Simulation summary

orthorhombic InNaO₄Sn (space group Pmc2₁); r2SCAN+rVV10; density: 6.25 g/cm³; energy above competing phases: -6 meV/atom; cohesive energy: 4.62 eV/atom